At the r²SCAN level, a (11-20) slab of InAl3N2As2 (P3m1) (9.1 Å film) (remark: doubtful: it includes the strain energy of another functional's geometry) shows a surface energy of 0.3 J/m².

At the PBEsol level, oxygen at the nitrogen position (next to 3 In and 1 Sc) in Sc2In3AlN6 (P31m) (5.56% O) shows an optical reflectivity at a wavelength of 589 nm of 18.43 %, a refractive index at 589 nm of 2.502, a refractive index at 193 nm of 1.894 and an imaginary refractive index (193 nm) of 1.829.

At the B3PW91 level, a neutral Zn interstitial in Cd2ZnSSe2 (Pm) (48-atom cell) shows a computed widest gap in the density of states around E_F of 1.423 eV and a computed occupied-unoccupied gap of 1.423 eV.

According to PBEsol, a (0 0 1) slab of Sr2Ga3 (Cmcm) (4.3 Å film) has an electronic DOS in a window of about ±0.2 eV centered on the Fermi energy of 0.574 states/eV per atom.

According to r²SCAN+SOC, a (0001) slab of Ta3W (R-3m) (4.7 Å film) (remark: doubtful: it includes the strain energy of another functional's geometry) has a surface energy of 3.2 J/m².

At the OFR2 level, ZnC (P63/mmc) shows an electronic DOS in a window of about ±0.4 eV centered on the Fermi energy of 0.143 states/eV per atom.

According to HSE06, a (1 0 0) slab of RbTl2F7 (Cmmm) (10.3 Å film) has a surface energy of 0.2 J/m².

According to r²SCAN, a (1 0 0) slab of Li2RuSnO6 (Pnn2) (4.9 Å film) has a largest on-site spin moment of 0.000 μB.

At the r²SCAN level, a neutral sulfur-on-tellurium antisite (site 2 of 5) in Cd5ZnSTe5 (P3m1) (36-atom cell, from the pure elements) shows an E_form of -0.1 eV.

At the HSE06 level, Li2B4O7 (I41cd) shows an a-axis length of 9.467 Å and a c lattice constant of 10.74 Å. Experimentally, it has a = 9.477, c = 10.286 Å (tetragonal).

At the PBEsol level, In3Al2N5 (Imm2) shows a computed widest gap in the density of states around E_F of 0.498 eV and a computed occupied-unoccupied gap of 0.498 eV. As measured, Al0.40In0.60N (alloy, P63mc) has an optical gap of 2.3 eV (film, 298 K, apparent gap, high residual carrier concentration, optical transmittance).

According to r²SCAN+D3(BJ), a sheet of Sn3Ge2Se10 (C2/m) (1 layer) has a cleaving energy of 0.3 J/m².